Within GGA-PBE, ordered Ga1.5Al0.5O3 (R3) (remark: doubtful: it includes the strain energy of another functional's geometry) is found to have a formation energy per atom of -2.2 eV per atom.
Within r²SCAN, KLaHfNbO6 (F-43m) (at 2.5 GPa) is found to have a near-Fermi-level density of states (DOS, window half-width ≈ 0.2 eV) of 0.252 states/eV per atom.
Within MACE-MPA-0+D3(BJ) (machine-learned potential), Mg2SSe5Zn4 (P3m1) (+0.8% equibiaxial strain in (0001)) is found to have a ΔE vs. the undeformed cell of 1.034 meV atom⁻¹ and a direction-averaged in-plane stress σ_ip (positive for tension) of 0.874 GPa.
Hf2LuNaO6 (Pmm2) was studied in GGA-PBE (remark: doubtful: it includes the strain energy of another functional's geometry), where its formation energy per atom equals -3.2 eV per atom.
Within GGA-PBE, YSc2AlN4 (Cmme) is found to have a formation energy per atom of -1.5 eV per atom.
MoCrSi2 (P21) (+0.8% biaxial strain in the (100) plane) was studied in r²SCAN, where its distance from Cr to its farthest first-shell neighbor equals 2.957 angstrom and its lattice strain perpendicular to the (100) planes equals -0.542 %.
Within GGA-PBE, ClCu (Fm-3m) is found to have a theoretical E_g of 0.5 eV. In the lab, ClCu (F-43m) shows a band gap of 3.42 eV (single crystal, direct).
Al6AsP5 (P-4m2) was studied in GGA-PBEsol, where its theoretical E_g (direct) equals 1.364 eV.